Ta3Ru (P4/mmm) by r²SCAN => Fermi-level DOS projected onto Ta 5d orbitals (per eV per Ta atom) 0.32, Fermi-level DOS projected onto Ru 4d orbitals (per eV per Ru atom) 0.25
CsCuTiSe3 (cesium copper titanium selenide) (P2_1/m) by r2SCAN+rVV10 => conduction-band density-of-states effective mass 2.0 m_e, effective density of states in the conduction band at room temperature 6.9e+19 cm⁻³, energy separation to the next conduction band 0.02 eV, hole mass 0.72 m_e, hole density-of-states effective mass 1.5 m_e, Nv at room temperature 4.5e+19 cm⁻³
Na2ZnGaF8 (sodium zinc gallium fluoride) (Cmmm) by r²SCAN => conduction-band density-of-states effective mass 25 m_e, effective density of states in the conduction band at room temperature 3.2e+21 cm⁻³, hole mass 13 m_e, hole density-of-states effective mass 12 m_e, Nv at room temperature 1.1e+21 cm⁻³, VB1–VB2 splitting in the spin channel of the VBM 0.00 eV
Fe3O10P2 (P2_1/c) by HSE06 => maximum absolute local magnetic moment on Fe (atomic-sphere integration) 3.97 μB, maximum absolute local magnetic moment on O (atomic-sphere integration) 0.10 μB
Rh5Ge2Si (Pbam) by r²SCAN => interband contribution to ε2 at 0.5 eV 60, interband contribution to ε2 at 0.75 eV 39, interband contribution to ε2 at 1 eV 34, interband contribution to ε2 at 1.25 eV 32, interband contribution to ε2 at 1.5 eV 28, interband contribution to ε2 at 2 eV 27
intermetallic ScMn6Sn6 (P6/mmm) by r²SCAN => calculated bandgap 0.00 eV
Cs3Ca4F12 (Im-3m) by r²SCAN => number of 5p electrons per cesium atom in filled states 5.9, centroid of the occupied Cs 5p PDOS (EF = 0) -4.12 eV, number of 2p electrons per fluorine atom in filled states 5.8, centroid of the occupied F 2p PDOS (EF = 0) -0.68 eV
RbBaAlTe3 (rubidium barium aluminum telluride) (Cmcm) by r2SCAN+rVV10 => normalized first moment of the occupied Te 5s projected density of states about the VBM -10.17 eV, number of 5p electrons per tellurium atom in filled states 4.9, normalized first moment of the occupied Te 5p projected density of states about the VBM -1.56 eV